DFT results

1. an O vacancy near the interface of amorphous Al2O3 on amorphous InGaZnO4, 1.6 Å into the amorphous InGaZnO4 from interface 2: DFT (r2SCAN) (remark: one site in one model; one charge is only metastable; the glass itself may hold the carrier; includes a wider rearrangement of the stack; a lower structure may be missing; the same calculation in HSE06 missed its lab check) Et − Ev (+2/+1), a-InGaZnO4 2.32 eV, Et − Ev (+2/0), a-InGaZnO4 1.86 eV
2. near-interfacial V_O in model 2 of an amorphous SiO2/InGaZnO4 bilayer, both layers amorphous, at a depth of 6.4 Å in amorphous InGaZnO4 from interface 2: HISS (remark: one site in one model; one charge is only metastable; the glass itself may hold the carrier; includes a wider rearrangement of the stack; a lower structure may be missing; the same calculation in HSE06 missed its lab check) Et − Ev (+2/0), a-InGaZnO4 3.98 eV
3. interstitial H near the interface of amorphous HfO2 on amorphous InGaZnO4, 0.3 Å into the amorphous HfO2 from interface 1, bonded to 1 O at charge +1, bonded to 1 In + 1 Zn at charge -1: TASK (remark: one site in one model; one charge is only metastable; the same calculation in HSE06 missed its lab check) Et − Ev (+1/0), a-InGaZnO4 5.60 eV